[PBEsol] monoclinic Zn3Mo2O9 (P2_1/m), substitutional Pb impurity at the Mo site (site 2 of 2), 1/4 substitution (remark: doubtful): substitution energy E_sub = 9.1 eV
[OFR2] IrSn2 (Fm-3m), Li substituting for Sn, 1 in 16 (remark: doubtful: it includes the strain energy of another functional's geometry): substitution energy E_sub = 0.1 eV